PET-MAD-S 1.6 (machine-learned potential) predicts that tetragonal CaZn3Al [I4mm, No. 107] has a formation energy of -0.3 eV/atom. MS-PBEl gives hexagonal Y3RuGa3Ge2 [P-62m, No. 189] (remark: doubtful: it includes the strain energy of another functional's geometry) a formation energy of -0.8 eV/atom.